We ran PBEsol on r²SCAN+rVV10 geometries on a self-supporting (011)-cut sheet of orthorhombic HfO<sub>2</sub> (polar space group Pmn2_1, No. 31) made up of 3 layers of cations (indices referred to a 3.4 × 5.1 × 3.8 Å cell, clean surfaces, faces labeled by the as-cut polarization) (remark: not checked against measurements) and found that its energy of the parent bulk crystal relative to the bulk monoclinic (P21/c) phase is 115.1 meV per cation.
When an unsupported 6-cation-layer ZrO<sub>2</sub> (110) slab cleaved from the tetragonal P42/nmc phase (indices for (a, b, c) = (3.6, 3.6, 5.2) Å, 2 HCl(ads) per 26 Å² on each side) is calculated with LDA on r²SCAN+rVV10 geometries (remark: not checked against measurements), the energy of the parent bulk crystal relative to the bulk monoclinic (P21/c) phase is 54.7 meV per cation.
We ran LDA on r²SCAN+rVV10 geometries on an unsupported 8-cation-layer Hf<sub>0.5</sub>Zr<sub>0.5</sub>O<sub>2</sub> (112) slab cleaved from the tetragonal P42/nmc phase (indexed using lattice parameters 3.6, 3.6 and 5.2 Å, alternating planes of hafnium and zirconium, uptake of 2 H<sub>2</sub>O per 37 Å² cell on each face) (remark: not checked against measurements) and found that its energy of the parent bulk crystal relative to the bulk monoclinic (P21/c) phase is 84.7 meV per cation.